According to HSE06 on r2SCAN+rVV10 geometries, t-phase Hf0.5Zr0.5O2 (P42/nmc) with 6.25% Ga (cation-site basis) and 1.56% compensating O vacancies (O-site basis) (polar-phase (111) in-plane lattice, ε∥ = -1%, this phase in its lowest-energy epitaxial orientation, single quasirandom Hf15Zr15Ga2O63 supercell) (remark: not checked against measurements; the tetragonal cell is distorted, and is tetragonal only on average) has a highest filled level relative to the polar Pca21 film's (aligned at the anions) of -0.13 eV and a lowest empty level relative to the polar Pca21 film's (aligned at the anions) of 0.43 eV. At the harmonic transition-state theory on RPBE//rev-vdW-DF2 level, CH3C(CH3)N(ads) → CH3C(CH2)N(ads) + H(ads) on the W(110) surface shows a log10 of the forward rate constant in s⁻¹ (200 °C) of 7.3, a log10 of the forward rate constant in s⁻¹ (300 °C) of 8.3, a log10 of the forward rate constant in s⁻¹ (400 °C) of 9.0 and a log10 of the backward rate constant in s⁻¹ (300 °C, per site at unit coverages) of 2.6. At the PBE0-D3(BJ)/SMD//B3LYP-D4 level, the aqueous cleavage of the Si-Br bond of Si(SiH3)3-Br (a cluster model of silicon after a halogen's etch) by water (helped by F⁻) (3 added explicit waters, c(etchant) = 1 mol/L, along the associative path) (remark: this method missed its lab check) shows a Gibbs energy of the reactant complex relative to the separated reactants (25 °C) of 32.9 kJ/mol, a Gibbs energy of the intermediate relative to the separated reactants (adduct, 25 °C) of 12.5 kJ/mol and a Gibbs energy of the product complex relative to the separated reactants (25 °C) of -27.3 kJ/mol. At the PBEsol on HSE06 geometries level, a carbon–silicon divacancy in zinc blende CSi (3C polytype, charge -1, spin 1/2, about Cs symmetry, nucleus: Si with 4 C at 1.83 to 1.91 Å, 1.83 Å from the atom with the most spin, mean of 2 alike) (remark: the isotropic part lacks core polarization) shows an isotropic ²⁹Si hyperfine coupling a of 21.3 MHz and an axial ²⁹Si hyperfine coupling b (A∥ = a + 2b) of 0.61 MHz. According to HSE06 on r2SCAN+rVV10 geometries, layered hexagonal GaN alloyed with Sc (25% of the cation sublattice), flat layers imposed (on a wurtzite-phase (0001) template at +1% epitaxial strain, single quasirandom Ga36Sc12N48 supercell) (remark: not checked against measurements) has a highest filled level relative to the wurtzite film's (aligned at the anions) of 0.70 eV and a lowest empty level relative to the wurtzite film's (aligned at the anions) of 0.29 eV. At the HSE06 level, Si at the N position in AlN (total magnetic moment 1 μB for q = +4 and 2 μB for q = +3) (remark: it has rearranged away from the named sites; one charge is never the lowest (negative U); an unsure charge correction) shows a mass-weighted displacement ΔQ between the charge states (+4/+3) of 4.66 amu^½ Å and a largest displacement of an atom between the charge states (+4/+3) of 0.71 Å. At the a collision-limit estimate on PBE0-D3(BJ) level, the gas-phase reaction PbH2 → PbH + H (remark: not checked against measurements; spin-orbit coupling is treated only roughly) shows a log10 of an upper bound on the high-pressure rate constant in s⁻¹ (200 °C) of -6.6, a log10 of an upper bound on the high-pressure rate constant in s⁻¹ (300 °C) of -2.7 and a log10 of an upper bound on the high-pressure rate constant in s⁻¹ (400 °C) of 0.0. According to r2SCAN+rVV10//rev-vdW-DF2, CH2CHC on Ir(111) (remark: the same calculation in rev-vdW-DF2 missed its lab check) has a formation energy (against CH4(g) and H2(g)) of 2.48 eV. According to harmonic transition-state theory on optB88-vdW//rev-vdW-DF2, bond scission in RhCl(CO)2* to give RhCl(CO)* and CO* on Rh(111) with a pre-existing NH adlayer of density 4.0 nm⁻² (slab cell with a surface area of 1.01 nm²) (remark: the same calculation in rev-vdW-DF2 missed its lab check on clean surfaces' barriers; the barrier may be too high, as the path starts above the reactants' lowest state; the layer rearranges into a higher form than its reference, and a lower one may exist; the saddle is mainly another motion than the bond's breaking; may be too fast, as any rise to the separated fragments isn't counted) has a log10 of the forward rate constant in s⁻¹ (200 °C) of 8.4, a log10 of the forward rate constant in s⁻¹ (300 °C) of 9.2, a log10 of the forward rate constant in s⁻¹ (400 °C) of 9.7 and a log10 of the reaction probability per collision from the gas (300 °C, if the layer doesn't block it) of 0.0. According to r2SCAN-D4//ωB97X-D3(BJ), the gas-phase dissociative electron attachment e⁻ + AlH(NHtBu) → Al(NHtBu) + H⁻ (remark: not checked against measurements) has a thermochemical threshold energy at 0 K of 1.34 eV. According to PBEsol ΔSCF on r2SCAN+rVV10 geometries, an O atom (bonded to O and Si of the surface) of adsorbed atomic O on α-cristobalite SiO2(101) with 4.9 F per nm² (coverage 0.61 per nm²) (remark: its lab check passed, but had no case like this; a bond of the surface opens; less sure, as electrons probably drifted into a level that the hole pulls down) has a core-level O 1s binding energy (from the vacuum level of the adsorbate-free surface, calibrated to one measured line) of 540.12 eV and a core-level O 1s binding-energy shift (relative to the substrate's own line) of 1.19 eV. At the ωB97M-V//PBE0-D3(BJ) level, gaseous MnCl2 shows a ground-state spin multiplicity of 6. According to r2SCAN, an O atom (bonded to 1 In, 1 Ga and 2 Zn; 3.84 Å from the defect) at an O vacancy holding two H (charge +2; as one H on metal and a hydroxyl; the missing O was bonded to 4 In; nearest metals In at 2.0 Å, In at 2.2 Å, In at 2.3 Å, In at 2.5 Å and Ga at 3.5 Å) in amorphous In-Ga-Zn-O (In:Ga:Zn = 3:1:2) (remark: such values missed their lab check; a learned potential made the glass; includes a lasting rearrangement of the glass) has a quadrupole coupling C_Q of ¹⁷O of 3.17 MHz and a field-gradient asymmetry η of 0.52. At the PBEsol level, As7Lu2Ni12 (P-6) (at the r2SCAN equilibrium geometry) shows a ballistic conductance per area (across the (0001) plane) of 0.406 ×10¹⁵ S/m², a ballistic conductance per area (across the (10-10) plane) of 0.176 ×10¹⁵ S/m², a ballistic conductance per area (across the (11-20) plane) of 0.177 ×10¹⁵ S/m² and a ballistic conductance per area (across the (10-11) plane) of 0.379 ×10¹⁵ S/m². At the rev-vdW-DF2 level, the reaction H2* + O* → OH* + H* on Si-terminated hexagonal MoSi2(10-11) (remark: this method missed its lab check) shows an activation barrier from the separately adsorbed reactants of 0.74 eV. At the HSE06 ΔSCF on r2SCAN geometries level, an O atom (neighbours In at 2.00 Å (which has 6 O), In at 2.10 Å (6 O), In at 2.10 Å (5 O); 3.4 Å from the defect) at an O vacancy (charge 0; the missing O was bonded to 2 In and 2 Zn; nearest metals Zn at 1.6 Å, In at 1.7 Å, In at 2.4 Å, Zn at 2.4 Å and Zn at 3.7 Å) in amorphous In-Ga-Zn-O (In:Ga:Zn = 2:1:3) (remark: not checked against measurements; a learned potential made the glass) shows a core-level O 1s binding-energy shift (relative to its element's mean in the defect-free film) of -0.58 eV. According to optB88-vdW//rev-vdW-DF2, an adlayer of MoCp on Si-terminated Mo3Si(110) (slab cell with a surface area of 1.35 nm²) (remark: not checked against measurements; a forced packing, past saturation) has a mean formation energy per adsorbate (5.2 per nm², against Mo(s), CH4(g) and H2(g)) of 5.64 eV. At the r2SCAN-D4//ωB97X-D3(BJ) level, the gas-phase formation of SiCl4 and AlHCl2 from SiHCl3 and AlCl3 via ligand exchange (remark: not checked against measurements) shows a reaction enthalpy at 298 K of 60.2 kJ/mol. At the transition-state theory on HSE06-D3(BJ)//r2SCAN+rVV10 with a ωB97M-V cluster correction level, the etch step (*Si)3Si(OH) + H2O(g) → (*Si)2Si(OH)2 + *SiH (H2O breaking the Si-Si back bond) on hydrogen-terminated silicon (111) with one Si-H bond per top-layer atom (A_cell = 1.15 nm²) (remark: r2SCAN+rVV10 missed its lab check on barriers) shows a log10 of the rate of crossing the barrier in s⁻¹ (from the gas at 1 Torr, per free site, 25 °C) of -25.0, a log10 of the rate of crossing the barrier in s⁻¹ (from the gas at 1 Torr, per free site, 250 °C) of -13.4, a log10 of the rate of crossing the barrier in s⁻¹ (from the gas at 1 Torr, per free site, 600 °C) of -7.2, a log10 of the rate constant of crossing the barrier in s⁻¹ (from the adsorbed state, 25 °C) of -20.9, a log10 of the rate constant of crossing the barrier in s⁻¹ (from the adsorbed state, 250 °C) of -6.9 and a log10 of the rate constant of crossing the barrier in s⁻¹ (from the adsorbed state, 600 °C) of 0.5. According to r2SCAN+rVV10 + spin-orbit coupling, Na adatom on a freestanding 2H-WSe2 monolayer (remark: depends on the cell's size; a carrier spreads over the cell; such values missed their lab check) has a transition level above valence band (+1/0) of 1.04 eV, a transition level below conduction band (+1/0) of 0.37 eV, a transition level relative to the vacuum level (+1/0) of -4.04 eV, a transition level above valence band (0/-1) of 1.84 eV, a transition level below conduction band (0/-1) of -0.42 eV and a transition level relative to the vacuum level (0/-1) of -3.25 eV. According to LAK on r2SCAN geometries, an O atom (bonded to 1 In, 1 Ga and 1 Zn; 3.29 Å from the defect) at an O vacancy holding one H (charge -1; as H on metal; the missing O was bonded to 2 In and 2 Zn; nearest metals Zn at 1.9 Å, In at 2.0 Å, In at 2.5 Å, Zn at 2.8 Å and In at 3.5 Å) in melt-quenched amorphous InGaZnO4 (quench rate 270 K/ps) (remark: such values missed their lab check; a learned potential made the glass; metals trap two of the electrons, and in HSE06 such forms are almost never as stable as charge +1; includes a lasting rearrangement of the glass) has a quadrupole coupling C_Q of ¹⁷O of 4.78 MHz. According to r2SCAN+rVV10//rev-vdW-DF2, the reaction RuO4* → RuO3* + O* on Al-terminated RuAl(100) (remark: the same calculation in rev-vdW-DF2 missed its lab check; the barrier may be too low, as DFT didn't follow the whole path) has an energy of the transition state relative to the gas-phase reactant of -7.52 eV. At the HSE06 level, wurtzite GaN with Gd on 33.3% of the cation sites (stress-free, one quasi-random Ga32Gd16N48 cell, single domain) (remark: not checked against measurements) shows a piezoelectric constant e33 of 1.56 C/m², a piezoelectric constant e31 of -0.63 C/m², a piezoelectric constant e15 of -0.34 C/m² and a piezoelectric constant e31,f of a clamped film of -1.42 C/m². According to r2SCAN+rVV10, the reaction Ru(PhEt)(Et-chd) → Ru(PhEt)* + Et-chd (Ru(PhEt)(Et-chd) = (1-ethyl-1,4-cyclohexadiene)(ethylbenzene)ruthenium) on β-Si3N4(0001) with 6.0 OH/nm² and 6.0 NH/nm² (in-plane cell area 1.50 nm²) (remark: not checked against measurements; the slab has a lower form) has a reaction energy (from the separated reactants to the separated products) of 2.24 eV. At the r2SCAN ΔSCF on r2SCAN+rVV10 geometries level, a C atom (bonded to 3 H and C; one of 2 alike) of intact adsorbed Ru(EtCp)2 on clean monoclinic HfO2(-111) slab (adsorption density 0.76 nm⁻²) (remark: not checked against measurements) shows a core-level C 1s binding-energy shift (relative to C bonded to 3 H and C in gaseous Ru(EtCp)2) of 0.03 eV, an initial-state part of the C 1s shift (relative to C bonded to 3 H and C in gaseous Ru(EtCp)2) of 0.87 eV and a final-state (screening) part of the C 1s shift (relative to C bonded to 3 H and C in gaseous Ru(EtCp)2) of -0.84 eV. At the r2SCAN+rVV10 level, CaHfO3 with the perovskite structure ((001)-oriented film under 0% biaxial strain, Pnma phase) (remark: not checked against measurements; functionals give different space groups) shows a strain energy relative to the stress-free cell of 0.1 meV per formula unit and a mean in-plane stress (positive if tensile) of 0.1 GPa. According to scalar-relativistic ωB97M-V, an isolated pair of neutral Te and W atoms (lowest electronic state found, head-on collision, by centre-of-mass energy) (remark: not checked against measurements) has a distance of closest approach (at 300 eV) of 1.000 Å, a distance of closest approach (at 1000 eV) of 0.748 Å and a distance of closest approach (at 3000 eV) of 0.551 Å. At the a collision-limit estimate on PBE0-D3(BJ) with Lindemann falloff level, the gas-phase reaction Al(CH3CH(CH2)CH3)2(acac) → Al(CH3CH(CH2)CH3)(acac) + CH3CH(CH2)CH3 (acac: acetylacetonate) (remark: not checked against measurements) shows a log10 of an upper bound on the rate constant in s⁻¹ (300 °C, in 100 Pa of N2) of -6.1. According to RPBE//rev-vdW-DF2, the reaction CH3NH* → CH3* + NH* on Si/Ti-terminated C54-TiSi2(131) (axes a < b < c) (remark: not checked against measurements) has a reaction energy (each species adsorbed separately) of -0.74 eV. At the r2SCAN level, a Zn atom (bonded to 4 O; 3.37 Å from the defect) at an O vacancy (charge +2; the missing O was bonded to 1 In and 3 Zn; nearest metals Zn at 2.1 Å, In at 2.2 Å, Zn at 2.3 Å, Zn at 2.4 Å and In at 3.4 Å) in amorphous indium zinc oxide with an atomic In:Zn ratio of 1:3 (remark: not checked against measurements; a learned potential made the glass; includes a lasting rearrangement of the glass; without the cell's charged background, about 0.2 eV higher per unit of positive charge; with the core hole its sign may differ) shows an initial-state Zn 1s binding-energy shift (relative to its element's mean in the defect-free film) of -0.10 eV and an initial-state Zn 1s binding-energy shift (relative to the same atom without the defect) of 0.17 eV. At the rev-vdW-DF2//r2SCAN+rVV10 level, the reaction H* + H* → H2(g) (recombinative desorption) at two neighbouring atoms of a step's edge (Si-H and Ge-H) on Si(001)-(2×1):H with non-rebonded SB steps (in-plane supercell area 4.73 nm²) (remark: not checked against measurements; a state with two lone dangling bonds may have a lower, spin-polarized form) shows a reaction energy (to the adsorbed products, before desorption) of 1.86 eV. At the transition-state theory on HSE06-D3(BJ)//r2SCAN+rVV10 level, the reaction O-H* + MoO2Cl2 → O-MoO2Cl* + HCl at a full inhibitor layer of (diethylamino)trimethylsilane (bound by SiMe3(NEt2) + H* → SiC3H9* + C4H11N; 2.7 per nm²), less one molecule per cell, on amorphous Al2O3 with 7.2×10¹⁴ OH/cm² (cell footprint 1.11 nm², gas pressure set to 10 Pa) (remark: not checked against measurements; one patch of a glass that a learned potential made; the slab has a lower form; with estimated vibrations) shows a Arrhenius activation energy of the reaction from the adsorbed state (400 °C) of 1.09 eV, a log10 of the rate constant of the reaction from the adsorbed state in s⁻¹ (400 °C) of 5.1, a log10 of the reverse rate constant in s⁻¹ (400 °C) of 7.8, a Arrhenius activation energy of desorption of the gaseous product (400 °C) of 0.39 eV, a log10 of the rate constant of desorption of the gaseous product in s⁻¹ (400 °C) of 12.7 and a log10 of the reaction probability per collision (400 °C) of -3.4.